r²SCAN run on (001) Ba5Pd4S surface (P-4m2) finished: E_surf = 0.3 J/m2